DFT results

Calculations on amorphous Ge14As8Se78 with r²SCAN+rVV10 (remark: a learned potential made the glass) yield an ε_∞ of 6.62 and a total static dielectric constant of 8.37.